DFT results

crystal; space group; functional; result
Ca2CdP2; Cmc21; r2SCAN shifted to the HSE06 gap; "long-wavelength limit of the optical refractive index n_∞ 2.87; ion-clamped dielectric constant 8.26; index of refraction at 589 nm 3.35; Δn(λ → ∞) 0.083; birefringence (λ = 589 nm) 0.171; threshold energy for direct absorption of 1 per micrometer 2.24 eV"
Na3Ca2ReO6; C2/m; r2SCAN shifted to the HSE06 gap; "long-wavelength limit of the optical refractive index n_∞ 1.96; ion-clamped dielectric constant 3.83; index of refraction at 589 nm 1.61; Δn(λ → ∞) 0.123; birefringence (λ = 589 nm) 0.779; threshold energy for direct absorption of 1 per micrometer 1.84 eV"
C24H22N8O8Zn; P-1; r2SCAN+rVV10 shifted to the HSE06 gap; "long-wavelength limit of the optical refractive index n_∞ 1.89; ion-clamped dielectric constant 3.55; index of refraction at 589 nm 1.99; Δn(λ → ∞) 0.585; birefringence (λ = 589 nm) 0.763; reciprocal dispersive power 9.1"
C5H11MnNO6; Cc; r2SCAN+U+rVV10 shifted to the HSE06 gap; "long-wavelength limit of the optical refractive index n_∞ 1.56; ion-clamped dielectric constant 2.43; index of refraction at 589 nm 1.57; Δn(λ → ∞) 0.050; birefringence (λ = 589 nm) 0.053; reciprocal dispersive power 56"
C14H24LiP; P-1; r2SCAN+rVV10 shifted to the HSE06 gap; "long-wavelength limit of the optical refractive index n_∞ 1.68; ion-clamped dielectric constant 2.81; index of refraction at 589 nm 1.70; Δn(λ → ∞) 0.079; birefringence (λ = 589 nm) 0.088; reciprocal dispersive power 39"
CdThV2O8; I-4m2; r2SCAN shifted to the HSE06 gap; "long-wavelength limit of the optical refractive index n_∞ 2.07; ion-clamped dielectric constant 4.28; index of refraction at 589 nm 2.13; Δn(λ → ∞) 0.150; birefringence (λ = 589 nm) 0.164; reciprocal dispersive power 26"
Cs4AuI3; Cmmm; r2SCAN+rVV10 shifted to the HSE06 gap; "long-wavelength limit of the optical refractive index n_∞ 1.79; ion-clamped dielectric constant 3.22; index of refraction at 589 nm 1.86; Δn(λ → ∞) 0.001; birefringence (λ = 589 nm) 0.002; reciprocal dispersive power 16"
GaMoO3; C2/c; r2SCAN+U shifted to the HSE06 gap; "long-wavelength limit of the optical refractive index n_∞ 2.01; ion-clamped dielectric constant 4.03; index of refraction at 589 nm 2.07; Δn(λ → ∞) 0.048; birefringence (λ = 589 nm) 0.059; threshold energy for direct absorption of 1 per micrometer 3.20 eV"
KCu3S2; C2/m; r2SCAN shifted to the HSE06 gap; "long-wavelength limit of the optical refractive index n_∞ 2.62; ion-clamped dielectric constant 6.87; index of refraction at 589 nm 2.99; Δn(λ → ∞) 0.193; birefringence (λ = 589 nm) 0.365; threshold energy for direct absorption of 1 per micrometer 1.70 eV"
SrBe2AsP; I4mm; r2SCAN shifted to the HSE06 gap; "long-wavelength limit of the optical refractive index n_∞ 3.04; ion-clamped dielectric constant 9.25; index of refraction at 589 nm 3.17; Δn(λ → ∞) 0.064; birefringence (λ = 589 nm) 0.308; threshold energy for direct absorption of 1 per micrometer 1.39 eV"
Na3La2UTe6; C2/m; r2SCAN+rVV10 shifted to the HSE06 gap; "long-wavelength limit of the optical refractive index n_∞ 2.58; ion-clamped dielectric constant 6.67; index of refraction at 589 nm 2.59; Δn(λ → ∞) 0.248; birefringence (λ = 589 nm) 0.148; threshold energy for direct absorption of 1 per micrometer 1.41 eV"
Cs2ThBr5Cl; I4mm; r2SCAN+rVV10 shifted to the HSE06 gap; "long-wavelength limit of the optical refractive index n_∞ 1.80; ion-clamped dielectric constant 3.23; index of refraction at 589 nm 1.83; Δn(λ → ∞) 0.013; birefringence (λ = 589 nm) 0.015; reciprocal dispersive power 32"
SrYAgF6; P-31c; r2SCAN shifted to the HSE06 gap; "long-wavelength limit of the optical refractive index n_∞ 1.47; ion-clamped dielectric constant 2.16; index of refraction at 589 nm 1.48; Δn(λ → ∞) 0.019; birefringence (λ = 589 nm) 0.020; reciprocal dispersive power 79"
KAuGeS3; P21/c; r2SCAN+rVV10 shifted to the HSE06 gap; "long-wavelength limit of the optical refractive index n_∞ 2.31; ion-clamped dielectric constant 5.36; index of refraction at 589 nm 2.45; Δn(λ → ∞) 0.237; birefringence (λ = 589 nm) 0.268; reciprocal dispersive power 13"
Na4ZnO3; Cc; r2SCAN shifted to the HSE06 gap; "long-wavelength limit of the optical refractive index n_∞ 1.70; ion-clamped dielectric constant 2.87; index of refraction at 589 nm 1.77; Δn(λ → ∞) 0.061; birefringence (λ = 589 nm) 0.089; reciprocal dispersive power 9.3"
CoBrF; C2/m; r2SCAN+U+rVV10 shifted to the HSE06 gap; "long-wavelength limit of the optical refractive index n_∞ 1.85; ion-clamped dielectric constant 3.44; index of refraction at 589 nm 1.89; Δn(λ → ∞) 0.026; birefringence (λ = 589 nm) 0.029; reciprocal dispersive power 30"
C14H8I2N4; P21/c; r2SCAN+rVV10 shifted to the HSE06 gap; "long-wavelength limit of the optical refractive index n_∞ 1.85; ion-clamped dielectric constant 3.44; index of refraction at 589 nm 1.92; Δn(λ → ∞) 0.408; birefringence (λ = 589 nm) 0.464; reciprocal dispersive power 17"
K2Sn3Br8; C2/m; r2SCAN+rVV10 shifted to the HSE06 gap; "long-wavelength limit of the optical refractive index n_∞ 2.03; ion-clamped dielectric constant 4.10; index of refraction at 589 nm 2.13; Δn(λ → ∞) 0.015; birefringence (λ = 589 nm) 0.019; reciprocal dispersive power 13"
YBiO2S; P3m1; r2SCAN shifted to the HSE06 gap with spin–orbit coupling; "long-wavelength limit of the optical refractive index n_∞ 2.62; ion-clamped dielectric constant 6.85; index of refraction at 589 nm 2.83; Δn(λ → ∞) 0.077; birefringence (λ = 589 nm) 0.100; reciprocal dispersive power 8.6"
Pr2SnS5; Pbam; r2SCAN shifted to the HSE06 gap; "long-wavelength limit of the optical refractive index n_∞ 2.97; ion-clamped dielectric constant 8.85; index of refraction at 589 nm 3.10; Δn(λ → ∞) 0.059; birefringence (λ = 589 nm) 0.201; threshold energy for direct absorption of 1 per micrometer 0.75 eV"
RbBa2ReN4; Pmn21; r2SCAN shifted to the HSE06 gap; "long-wavelength limit of the optical refractive index n_∞ 2.25; ion-clamped dielectric constant 5.08; index of refraction at 589 nm 2.36; Δn(λ → ∞) 0.033; birefringence (λ = 589 nm) 0.040; reciprocal dispersive power 15"
PaBrCl4; Pnnm; r2SCAN+rVV10 shifted to the HSE06 gap; "long-wavelength limit of the optical refractive index n_∞ 1.80; ion-clamped dielectric constant 3.25; index of refraction at 589 nm 1.86; Δn(λ → ∞) 0.034; birefringence (λ = 589 nm) 0.029; reciprocal dispersive power 19"
BaPtF; R-3m; r2SCAN shifted to the HSE06 gap; "long-wavelength limit of the optical refractive index n_∞ 3.11; ion-clamped dielectric constant 9.66; index of refraction at 589 nm 4.36; Δn(λ → ∞) 1.198; birefringence (λ = 589 nm) 2.702; threshold energy for direct absorption of 1 per micrometer 1.58 eV"
AcCoPaO5; C2/c; r2SCAN+U shifted to the HSE06 gap; "long-wavelength limit of the optical refractive index n_∞ 1.97; ion-clamped dielectric constant 3.88; index of refraction at 589 nm 2.01; Δn(λ → ∞) 0.088; birefringence (λ = 589 nm) 0.094; reciprocal dispersive power 35"